Compound, Space group, System, Method, Result
cubic scandium cobalt boride ScCo3B, #221, -, r2SCAN + SOC, local orbital moment on Sc for spin quantisation along the c axis -0.003 Bohr magnetons; local orbital moment on Co for spin quantisation along the c axis 0.028 Bohr magnetons; local orbital moment on B for spin quantisation along the c axis -0.003 Bohr magnetons; m_orb(Sc) for M ∥ a -0.001 Bohr magnetons; m_orb(Co) for M ∥ a 0.033 Bohr magnetons; m_orb(B) for M ∥ a 0.001 Bohr magnetons
monoclinic tungsten oxide WO3, #14, "substitutional tantalum impurity at the tungsten site (Ta_{W}), growth conditions most conducive to defect formation", r2SCAN with HSE06 band edges, formation energy at the VBM for charge state +2 -0.35 eV; formation energy at the VBM for charge state -1 2.67 eV